formula	space group	functional	result
Hg₃SiSe₂F₆	P-3m1, no. 164	r2SCAN+rVV10	density 7.10 g/cm³; energy above competing phases 55 meV/atom; cohesive energy 3.47 eV/atom
HfCrKO₄	Pm, no. 6	r2SCAN+U	formation energy -2.86 eV/atom